{"compound": "bare ruthenium(0001)", "system": "reaction [C3H3N2]* + HfCl4 → Cl* + [C3H3N2]HfCl3* at a full inhibitor layer of imidazole (bound by imidazole → C3H3N2* + ½ H2; 4.4 per nm²), 1.57 nm² cell, gas at 10 Pa", "method": "transition-state theory on rev-vdW-DF2//r²SCAN+rVV10", "remark": "not checked against measurements; from a constrained structure, not a true saddle; the top may be a constrained point on the way into the layer; with estimated vibrations", "Arrhenius activation energy of the reaction from the adsorbed state at 250 °C [eV]": 1.30, "common logarithm of the forward reaction rate coefficient (per second, from the adsorbed state) at 250 °C": 0.6, "base-10 logarithm of the reverse rate coefficient in s⁻¹ at 250 °C": 0.3, "base-10 logarithm of the per-site forward rate in s⁻¹ at 250 °C, assuming no reverse reaction": 0.1}
{"compound": "bare molybdenum(110)", "system": "reaction InCp → C5H4In* + H* (by C-H scission; InCp = (cyclopentadienyl)indium) at a full inhibitor layer of (dimethylamino)trimethylsilane (bound by SiMe3(NMe2) → SiC5H14N* + ½ H2; 2.0 per nm²), 1.54 nm² cell, gas at 10 Pa", "method": "transition-state theory on rev-vdW-DF2//r²SCAN+rVV10", "remark": "not checked against measurements; a higher saddle may lie on the way; from a constrained structure, not a true saddle; the inhibitors move aside, over an unknown barrier; the top may be a constrained point on the way into the layer; with estimated vibrations", "Arrhenius activation energy of the reaction from the adsorbed state at 250 °C [eV]": 0.51, "common logarithm of the forward reaction rate coefficient (per second, from the adsorbed state) at 250 °C": 7.1, "base-10 logarithm of the reverse rate coefficient in s⁻¹ at 250 °C": -4.6, "log10 of the reactive sticking probability at 250 °C": -6.6}
{"compound": "bare tungsten(110)", "system": "reaction Y(MeCp)3 → C18H20Y* + H* (by C-H scission; Y(MeCp)3 = tris(methylcyclopentadienyl)yttrium) at a full inhibitor layer of aniline (bound by aniline → C6H6N* + ½ H2; 2.7 per nm²), less one molecule per cell,, 1.48 nm² cell, gas at 10 Pa", "method": "transition-state theory on r²SCAN+rVV10", "remark": "not checked against measurements; an unconfirmed saddle; with estimated vibrations", "Arrhenius activation energy of the reaction from the adsorbed state at 250 °C [eV]": 0.61, "lg(A/s⁻¹) for the forward reaction of the adsorbed reactant, T = 250 °C": 13.1, "common logarithm of the forward reaction rate coefficient (per second, from the adsorbed state) at 250 °C": 7.2, "base-10 logarithm of the reverse rate coefficient in s⁻¹ at 250 °C": 4.8, "log10 of the reactive sticking probability at 250 °C": 0.0}
{"compound": "Cl(0.5 ML, fourfold hollow)/Cu(100) in a c(2×2) structure", "system": "reaction Mo(CO)6 → Mo(CO)5* + CO* (and then CO leaves to the gas), 1.01 nm² cell, gas at 10 Pa", "method": "transition-state theory on optB88-vdW//r²SCAN+rVV10", "remark": "r2SCAN+rVV10 missed its lab check on sticking probabilities", "Arrhenius activation energy of the reaction from the adsorbed state at 250 °C [eV]": 1.37, "common logarithm of the forward reaction rate coefficient (per second, from the adsorbed state) at 250 °C": 0.1, "base-10 logarithm of the reverse rate coefficient in s⁻¹ at 250 °C": 6.0, "log10 of the reactive sticking probability at 250 °C": -12.8}
{"compound": "a-HfO2 with 6.7 F/nm²", "system": "reaction Ru(tmm)(CO)3 → Ru(tmm)(CO)2* + CO (Ru(tmm)(CO)3 = tricarbonyl(trimethylenemethane)ruthenium) at a full inhibitor layer of butanethiol (bound by BuSH + F* → C4H9S* + HF; 4.2 per nm²), less one molecule per cell,, 1.19 nm² cell, gas at 10 Pa", "method": "transition-state theory on ωB97M-V//r²SCAN+rVV10", "remark": "not checked against measurements; one patch of a glass that a learned potential made; the slab has a lower form; with estimated vibrations", "Arrhenius activation energy of the reaction from the adsorbed state at 250 °C [eV]": 1.73, "common logarithm of the forward reaction rate coefficient (per second, from the adsorbed state) at 250 °C": -4.0, "base-10 logarithm of the reverse rate coefficient in s⁻¹ at 250 °C": 10.1, "log10 of the reactive sticking probability at 250 °C": -14.4}
{"compound": "bare TiN(100) surface", "system": "reaction [C8H17O3P]H* + MoO2Cl2 → [C8H17O3P]MoOCl2(OH)* at a full inhibitor layer of octylphosphonic acid (bound by OctPO3H2 → PC8H18O3* + ½ H2; 5.0 per nm²), 1.78 nm² cell, gas at 10 Pa", "method": "transition-state theory on r²SCAN+rVV10", "remark": "not checked against measurements; from a constrained structure, not a true saddle; the top may be a constrained point on the way into the layer; the top may be too high; with estimated vibrations", "Arrhenius activation energy of the reaction from the adsorbed state at 400 °C [eV]": 0.24, "lg(A/s⁻¹) for the forward reaction of the adsorbed reactant, T = 400 °C": 12.0, "common logarithm of the forward reaction rate coefficient (per second, from the adsorbed state) at 400 °C": 10.1, "base-10 logarithm of the reverse rate coefficient in s⁻¹ at 400 °C": 0.5, "base-10 logarithm of the per-site forward rate in s⁻¹ at 400 °C, assuming no reverse reaction": 1.1}
{"compound": "non-crystalline SiO2 with 4.1 surface OH groups per square nanometer", "system": "reaction C6H15Si* + H2 → C6H16Si + H* at a full inhibitor layer of butyl(dimethylamino)dimethylsilane (bound by SiMe2(nBu)(NMe2) + H* → SiC6H15* + C2H7N; 2.1 per nm²), 1.45 nm² cell, gas at 10 Pa", "method": "transition-state theory on rev-vdW-DF2//r²SCAN+rVV10", "remark": "r2SCAN+rVV10 missed its lab check on layers' densities and losses; one patch of a glass that a learned potential made; the slab has a lower form", "Arrhenius activation energy of the reaction from the adsorbed state at 250 °C [eV]": 2.41, "common logarithm of the forward reaction rate coefficient (per second, from the adsorbed state) at 250 °C": -11.9, "base-10 logarithm of the reverse rate coefficient in s⁻¹ at 250 °C": 0.8, "log10 of the reactive sticking probability at 250 °C": -26.8}
{"compound": "amorphous Al2O3 with 7.2 OH per nm², carrying the product of O-H* + MoCp2H2 → O-MoH2(C5H5)* + CpH", "system": "reaction MoH2(C5H5)* + H2 → MoH3(C5H5)* + H* (with that H on an atom that held the fragment), 1.11 nm² cell, gas at 10 Pa", "method": "transition-state theory on optB88-vdW//r²SCAN+rVV10", "remark": "not checked against measurements; one patch of a glass that a learned potential made; the slab has a lower form", "Arrhenius activation energy of the reaction from the adsorbed state at 250 °C [eV]": 1.20, "common logarithm of the forward reaction rate coefficient (per second, from the adsorbed state) at 250 °C": -1.3, "base-10 logarithm of the reverse rate coefficient in s⁻¹ at 250 °C": 9.2, "base-10 logarithm of the per-site forward rate in s⁻¹ at 250 °C, assuming no reverse reaction": -8.5}
{"compound": "bare platinum(111)", "system": "reaction [C6H7N]* + Ru(tmm)(CO)3 → [C6H7N]Ru(tmm)(CO)2* + CO (Ru(tmm)(CO)3 = tricarbonyl(trimethylenemethane)ruthenium) at a full inhibitor layer of aniline (bound by aniline → aniline*; 1.8 per nm²), 1.67 nm² cell, gas at 10 Pa", "method": "transition-state theory on rev-vdW-DF2//r²SCAN+rVV10", "remark": "not checked against measurements; a spectator ligand has slipped on or left its metal; an unconfirmed saddle; with estimated vibrations", "Arrhenius activation energy of the reaction from the adsorbed state at 250 °C [eV]": 0.51, "common logarithm of the forward reaction rate coefficient (per second, from the adsorbed state) at 250 °C": 6.9, "base-10 logarithm of the per-site forward rate in s⁻¹ at 250 °C, assuming no reverse reaction": -2.2}
{"compound": "bare Ir(111)", "system": "reaction Ru(EtCp)2 → Ru(EtCp)* + EtCp* (Ru(EtCp)2 = bis(ethylcyclopentadienyl)ruthenium) at a full inhibitor layer of (dimethylamino)trimethylsilane (bound by SiMe3(NMe2) → SiC5H14N* + ½ H2; 1.9 per nm²), less one molecule per cell,, 1.59 nm² cell, gas at 10 Pa", "method": "transition-state theory on rev-vdW-DF2//r²SCAN+rVV10", "remark": "not checked against measurements; from a constrained structure, not a true saddle; with estimated vibrations", "Arrhenius activation energy of the reaction from the adsorbed state at 250 °C [eV]": 0.26, "common logarithm of the forward reaction rate coefficient (per second, from the adsorbed state) at 250 °C": 10.2, "base-10 logarithm of the reverse rate coefficient in s⁻¹ at 250 °C": 6.1, "base-10 logarithm of the per-site forward rate in s⁻¹ at 250 °C, assuming no reverse reaction": 4.1}
{"compound": "wurtzite-structure (B4) CoO(0001) with 5.7 bridging OH per nm², standing in for the native oxide of cobalt", "system": "reaction Ru(cymene)(chd) → C16H21Ru* + H* (by C-H scission, and then H2O leaves to the gas, taking the surface's OH with it; Ru(cymene)(chd) = (1,3-cyclohexadiene)(p-cymene)ruthenium), 1.40 nm² cell, gas at 10 Pa", "method": "transition-state theory on rev-vdW-DF2//r²SCAN+rVV10", "remark": "this method missed its lab check on sticking probabilities; a lower path may exist; this method nearly closes the oxide's gap; with estimated vibrations", "Arrhenius activation energy of the reaction from the adsorbed state at 250 °C [eV]": 1.15, "common logarithm of the forward reaction rate coefficient (per second, from the adsorbed state) at 250 °C": 1.1, "base-10 logarithm of the reverse rate coefficient in s⁻¹ at 250 °C": 7.8, "log10 of the reactive sticking probability at 250 °C": -9.4}
{"compound": "amorphous MoO3 with 4.1 OH per nm² (a model of molybdenum's native oxide), carrying the product of Ru(PhEt)(Et-chd) → Ru(PhEt)* + Et-chd", "system": "reaction Ru(PhEt)* + H2 → Ru(H2)* + PhEt, 1.46 nm² cell, gas at 10 Pa", "method": "transition-state theory on r²SCAN+rVV10", "remark": "not checked against measurements; a lower path may exist; a structure isn't fully relaxed; from a constrained structure, not a true saddle; includes a rearrangement of the surface; its electronic state is in doubt; one patch of a glass that a learned potential made; the precursor's own reaction is doubtful; with estimated vibrations", "Arrhenius activation energy of the reaction from the adsorbed state at 250 °C [eV]": 0.89, "lg(A/s⁻¹) for the forward reaction of the adsorbed reactant, T = 250 °C": 14.5, "common logarithm of the forward reaction rate coefficient (per second, from the adsorbed state) at 250 °C": 6.0}
{"compound": "Si(100)-(2×1) with one Si–NH2 and one Si–H per dimer and all Si–NH2 sites along the same edge of the row", "system": "reaction [C4H9S]* + Hf(NMe2)4 → NMe2* + [C4H9S]Hf(NMe2)3 (Hf(NMe2)4 = tetrakis(dimethylamido)hafnium) at a full inhibitor layer of butanethiol (bound by BuSH + NH2* → C4H9S* + NH3; 3.4 per nm²), 1.18 nm² cell, gas at 10 Pa", "method": "transition-state theory on HSE06-D3(BJ)//r²SCAN+rVV10", "remark": "not checked against measurements; with estimated vibrations", "Arrhenius activation energy of the reaction from the adsorbed state at 250 °C [eV]": 2.25, "common logarithm of the forward reaction rate coefficient (per second, from the adsorbed state) at 250 °C": -11.8, "base-10 logarithm of the reverse rate coefficient in s⁻¹ at 250 °C": -11.7, "log10 of the first-order rate constant for desorption of the gaseous product in s⁻¹ at 250 °C": 12.6, "log10 of the reactive sticking probability at 250 °C": -25.3}
{"compound": "bare WC(0001), ending in W", "system": "reaction Ru(EtCp)2 → C14H17Ru* + H* (by C-H scission; Ru(EtCp)2 = bis(ethylcyclopentadienyl)ruthenium) at a full inhibitor layer of (dimethylamino)trimethylsilane (bound by SiMe3(NMe2) → SiC4H12N* + CH3*; 1.1 per nm²), 0.88 nm² cell, gas at 10 Pa", "method": "transition-state theory on optB88-vdW//r²SCAN+rVV10", "remark": "not checked against measurements; an unconfirmed saddle; crowded by its periodic images; with estimated vibrations", "Arrhenius activation energy of the reaction from the adsorbed state at 250 °C [eV]": 0.57, "common logarithm of the forward reaction rate coefficient (per second, from the adsorbed state) at 250 °C": 7.9}
{"compound": "amorphous Si3N4 with 4.3 NH2 and 4.3 NH per nm²", "system": "reaction [C2H4S2]H* + Ru(EtCp)2 → [C2H4S2]Ru(EtCp)* + EtCpH (Ru(EtCp)2 = bis(ethylcyclopentadienyl)ruthenium) at a full inhibitor layer of 1,2-ethanedithiol (bound by ethanedithiol + NH2* → C2H5S2* + NH3; 3.4 per nm²), 1.16 nm² cell, gas at 10 Pa", "method": "transition-state theory on rev-vdW-DF2//r²SCAN+rVV10", "remark": "not checked against measurements; crowded by its periodic images; its edge-sharing tetrahedra may be unusually reactive; one patch of a glass that a learned potential made; the reference layer relaxed to a lower form; the slab has a lower form; with estimated vibrations", "Arrhenius activation energy of the reaction from the adsorbed state at 250 °C [eV]": 1.54, "common logarithm of the forward reaction rate coefficient (per second, from the adsorbed state) at 250 °C": -1.2}
{"compound": "theta-TaN(0001), NH-terminated, with NH filling all sites of the next N layer", "system": "reaction N-H* + Ru(EtCp)2 → N-Ru(EtCp)* + EtCpH (Ru(EtCp)2 = bis(ethylcyclopentadienyl)ruthenium), 0.89 nm² cell, gas at 10 Pa", "method": "transition-state theory on rev-vdW-DF2//r²SCAN+rVV10", "remark": "this method missed its lab check on sticking probabilities; a structure isn't fully relaxed; crowded by its periodic images; its electronic state is in doubt", "Arrhenius activation energy of the reaction from the adsorbed state at 250 °C [eV]": 3.23, "common logarithm of the forward reaction rate coefficient (per second, from the adsorbed state) at 250 °C": -17.3, "base-10 logarithm of the reverse rate coefficient in s⁻¹ at 250 °C": -2.0, "log10 of the reactive sticking probability at 250 °C": -27.3}
{"compound": "disordered RuO2 layer on Ru(0001), with 3.8 OH per nm² (a model of ruthenium's native oxide), carrying the product of O-H* + MoOCl4 → O-MoOCl3* + HCl", "system": "reaction MoOCl3* + H2 → MoHOCl2* + HCl, 1.57 nm² cell, gas at 10 Pa", "method": "transition-state theory on rev-vdW-DF2//r²SCAN+rVV10", "remark": "not checked against measurements; its electronic state is in doubt; one patch of a glass that a learned potential made", "Arrhenius activation energy of the reaction from the adsorbed state at 250 °C [eV]": 0.97, "common logarithm of the forward reaction rate coefficient (per second, from the adsorbed state) at 250 °C": 1.6, "base-10 logarithm of the reverse rate coefficient in s⁻¹ at 250 °C": 10.2, "E_a,des of the gaseous product at 250 °C (Arrhenius) [eV]": 0.11, "log10 of the first-order rate constant for desorption of the gaseous product in s⁻¹ at 250 °C": 12.5, "log10 of the reactive sticking probability at 250 °C": -12.3}
{"compound": "bare C54 TiSi2(001) surface", "system": "reaction C6H9* + H2O → hexyne + OH* at a full inhibitor layer of 3-hexyne (bound by hexyne → C6H9* + H*; 2.6 per nm²), 1.57 nm² cell, gas at 10 Pa", "method": "transition-state theory on optB88-vdW//r²SCAN+rVV10", "remark": "r2SCAN+rVV10 missed its lab check on layers' densities and losses; the slab has a lower form; with estimated vibrations", "Arrhenius activation energy of the reaction from the adsorbed state at 250 °C [eV]": 0.19, "common logarithm of the forward reaction rate coefficient (per second, from the adsorbed state) at 250 °C": 10.0, "base-10 logarithm of the reverse rate coefficient in s⁻¹ at 250 °C": 4.4, "E_a,des of the gaseous product at 250 °C (Arrhenius) [eV]": 1.72, "log10 of the first-order rate constant for desorption of the gaseous product in s⁻¹ at 250 °C": 2.8, "log10 of the reactive sticking probability at 250 °C": -6.0}